First-principles data

With hybrid DFT (HSE06), we obtain for the (010) surface of Ga2SSeTe (Cm) (7.8 Å thick layer) an electron affinity χ of 3.5 eV. Calculations on the (010) facet of orthorhombic ordered Cs$_{0.5}$K$_{0.5}$C (Pnma) (14.6 Å film) with DFT (r2SCAN) yield an electron affinity χ of 0.5 eV.